{"formula": "monoclinic Cl8CsH2Ru", "sg": "C2/m", "xc": "HSE", "calculated band gap [eV]": 1.72}
{"formula": "tetragonal BaZnCm2O5", "sg": "I4/mcm", "xc": "r²SCAN", "mean electron effective mass [m_e]": 1.30}
{"formula": "C15 ZrZn2", "sg": "Fd-3m", "xc": "r²SCAN", "states at the Fermi level per eV per atom of its element (Zr 4d)": 0.84, "states at the Fermi level per eV per atom of its element (Zn 3d)": 0.013}
{"formula": "tetragonal CoNiPt", "sg": "I4mm", "xc": "r²SCAN", "mean Bader charge (Co) [e]": 0.38, "mean Bader charge (Ni) [e]": 0.09, "mean Bader charge (Pt) [e]": -0.48}
{"formula": "Nb2Te", "sg": "P4/nmm", "xc": "r2SCAN+rVV10", "states at the Fermi level per eV per atom of its element (Nb 4d)": 0.93, "states at the Fermi level per eV per atom of its element (Te 5s)": 0.028, "states at the Fermi level per eV per atom of its element (Te 5p)": 0.22}
{"formula": "triclinic CoLi4O4", "sg": "P-1", "xc": "r2SCAN+U", "distance to the next valence band of its spin [eV]": 0.01}
{"formula": "rhombohedral CrMg2S8Ti3", "sg": "R-3m", "xc": "r²SCAN", "magnetisation [T]": 0.25, "spin polarisation at Fermi level [%]": 100}
{"formula": "tetragonal Ag2In", "sg": "I4/mmm", "xc": "r²SCAN", "resistivity times mean free path along worst axis [×10⁻¹⁶ Ω m²]": 11.5}
{"formula": "monoclinic HfPuRb2Te4", "sg": "P2/m", "xc": "r2SCAN+rVV10", "formation energy [eV/atom]": -1.24}
{"formula": "Pt3Ga2Sn", "sg": "P21/m", "xc": "r²SCAN", "states at the Fermi level per eV per atom of its element (Pt 5d)": 0.16, "states at the Fermi level per eV per atom of its element (Ga 4s)": 0.046, "states at the Fermi level per eV per atom of its element (Ga 4p)": 0.23, "states at the Fermi level per eV per atom of its element (Sn 5s)": 0.066, "states at the Fermi level per eV per atom of its element (Sn 5p)": 0.35}
{"formula": "orthorhombic F4MoO2Rb2", "sg": "Ama2", "xc": "HSE", "calculated least direct gap [eV]": 5.16, "calculated band gap with spin-orbit coupling [eV]": 5.11}
{"formula": "Hf6Pd7Al16", "sg": "Fm-3m", "xc": "r²SCAN", "states at the Fermi level [per eV per atom]": 0.22}
{"formula": "Cs2S2", "sg": "Immm", "xc": "GW (G0W0@r2SCAN)", "calculated band gap [eV]": 3.93}
{"formula": "hexagonal Fe6GeMn", "sg": "P-6m2", "xc": "r²SCAN", "states at the Fermi level [per eV per atom]": 0.52}
{"formula": "K5CuAs2", "sg": "P63/mmc", "xc": "r2SCAN+rVV10", "hole mass (in the ab plane) [m_e]": 2.8, "hole mass (along c) [m_e]": 13}
{"formula": "orthorhombic MgNbSc2", "sg": "Cmmm", "xc": "r²SCAN", "remark": "metallic, and in good metals electrons carry most of the heat", "bulk over shear modulus": 2.39, "longitudinal sound speed [km/s]": 5.07, "transverse sound speed [km/s]": 2.63, "mean sound speed [km/s]": 2.95, "Debye temperature [K]": 313, "minimum lattice thermal conductivity [W/(m K)]": 0.73}
{"formula": "SrRhIn2Al2", "sg": "Pmma", "xc": "r²SCAN", "permittivity at 633 nm (ε1)": 8.2, "permittivity at 633 nm (ε2)": 29}
{"formula": "orthorhombic AuInTi2", "sg": "Pmmm", "xc": "r²SCAN", "formation energy [eV/atom]": -0.37}
{"formula": "tetragonal IrOsP2Rb", "sg": "I-4m2", "xc": "r²SCAN", "calculated band gap with spin-orbit coupling [eV]": 0.00}
{"formula": "orthorhombic Ho3Tl5", "sg": "Cmcm", "xc": "r²SCAN", "electrons per atom (filled shells, Ho 5d)": 2.1, "band centre from the Fermi level (filled shells, Ho 5d) [eV]": -2.16, "electrons per atom (filled shells, Tl 6s)": 1.3, "band centre from the Fermi level (filled shells, Tl 6s) [eV]": -6.77, "electrons per atom (filled shells, Tl 6p)": 2.0, "band centre from the Fermi level (filled shells, Tl 6p) [eV]": -2.64}
{"formula": "Sr3Pd2Al9", "sg": "Immm", "xc": "r²SCAN", "reflectance (450 nm) [%]": 55, "reflectance (550 nm) [%]": 56, "reflectance (633 nm) [%]": 58, "reflectance (650 nm) [%]": 58}
{"formula": "orthorhombic Er3F5O2", "sg": "Pnma", "xc": "r²SCAN", "distance to the next valence band [eV]": 0.00}
{"formula": "HfTiAsP", "sg": "P-6m2", "xc": "r²SCAN", "formation energy [eV/atom]": -1.29}
{"formula": "tetragonal P4SY5", "sg": "I4/m", "xc": "r²SCAN", "unscreened plasma energy of free electrons [eV]": 3.63, "lowest plasmon [eV]": 1.17, "width of clear window above plasmon [eV]": 0.47, "sunlight absorbed by an opaque piece [%]": 63, "daylight through a 10 nm film [%]": 47, "width of hyperbolic range [eV]": 0.00}
{"formula": "trigonal H6IrKMg", "sg": "P312", "xc": "r2SCAN shifted to the HSE06 gap + spin-orbit coupling", "refractive index at 589 nm (across c)": 1.87, "refractive index at 589 nm (along c)": 1.80}
{"formula": "orthorhombic P14PbZn", "sg": "Pnma", "xc": "r²SCAN", "electrons per atom (filled shells, P 3p)": 3.4, "band centre from the valence band top (filled shells, P 3p) [eV]": -3.92}
{"formula": "monoclinic N6Na3Np2Tc", "sg": "C2/m", "xc": "r²SCAN", "net magnetic moment [μB/atom]": 0.00}
{"formula": "cubic AuPt4Se8", "sg": "F-43m", "xc": "r²SCAN", "electrons per atom (filled shells, Pt 5d)": 8.5, "band centre from the Fermi level (filled shells, Pt 5d) [eV]": -4.66, "electrons per atom (filled shells, Au 5d)": 9.6, "band centre from the Fermi level (filled shells, Au 5d) [eV]": -4.50, "electrons per atom (filled shells, Se 4p)": 4.3, "band centre from the Fermi level (filled shells, Se 4p) [eV]": -4.40}
{"formula": "hexagonal Al6BaCo2Ga3", "sg": "P6/mmm", "xc": "r²SCAN", "elastic constant (C11) [GPa]": 174, "elastic constant (C12) [GPa]": 58.4, "elastic constant (C13) [GPa]": 43.8, "elastic constant (C33) [GPa]": 170, "elastic constant (C44) [GPa]": 72.7}
{"formula": "orthorhombic AlPt2Sr2", "sg": "Immm", "xc": "r²SCAN", "permittivity at 633 nm (ε1)": -4.0, "permittivity at 633 nm (ε2)": 10}
{"formula": "orthorhombic CuO4RuZn", "sg": "Imma", "xc": "r2SCAN+U", "electrons per atom (filled shells, Cu 3d)": 9.2, "band centre from the valence band top (filled shells, Cu 3d) [eV]": -4.27, "electrons per atom (filled shells, Zn 3d)": 9.9, "band centre from the valence band top (filled shells, Zn 3d) [eV]": -6.10, "electrons per atom (filled shells, Ru 4d)": 5.9, "band centre from the valence band top (filled shells, Ru 4d) [eV]": -3.91}
{"formula": "orthorhombic GaRh2Sc6", "sg": "Immm", "xc": "r²SCAN", "mean Bader charge (Sc) [e]": 1.21, "mean Bader charge (Rh) [e]": -2.48, "mean Bader charge (Ga) [e]": -2.31}